1. pristine bixbyite-type In2O3(111), surface In atom (bonded to 5 O, and to O of the adsorbate; 0.9 Å below the adsorbate-free surface's top heavy atom) beside intact adsorbed MeOH, surface concentration Γ = 0.56 nm⁻²: r²SCAN ΔSCF on r²SCAN+rVV10 geometries (remark: its calibration, in a metal, may not carry over) binding energy Eb of the indium 3d5/2 level with respect to the vacuum level of the surface without adsorbates (calibrated to one measured line) 449.27 eV
2. clean InAs(110) slab, surface In atom (bonded to 3 As, and to N of the adsorbate; 0.2 Å below the adsorbate-free surface's top heavy atom) beside the adsorbed product of the step Hf(NMe2)4 → Hf(NMe2)3* + NMe2*, surface concentration Γ = 0.64 nm⁻²: HSE06 ΔSCF on r²SCAN+rVV10 geometries (remark: its lab check passed, but had no case like this; its calibration, in a metal, may not carry over; the product may have lower forms) binding energy Eb of the indium 3d5/2 level with respect to the vacuum level of the surface without adsorbates (calibrated to one measured line) 448.63 eV
3. hydroxylated wurtzite ZnO(0001) (5.6 bridging OH/nm²), In atom (in C4H12InN2; bonded to 2 N, and to 2 O of the surface) of the adsorbed product of the step O-H* + In(NMe2)3 → O-In(NMe2)2* + HNMe2, surface concentration Γ = 0.92 nm⁻²: HSE06 ΔSCF on r²SCAN+rVV10 geometries (remark: its lab check passed, but had no case like this; the slab has an unscreened polarization field; the slab's own field lowers the top's lines by roughly 0.2 eV against the substrate's; its calibration, in a metal, may not carry over; the product may have lower forms) binding energy Eb of the indium 3d5/2 level with respect to the vacuum level of the surface without adsorbates (calibrated to one measured line) 446.96 eV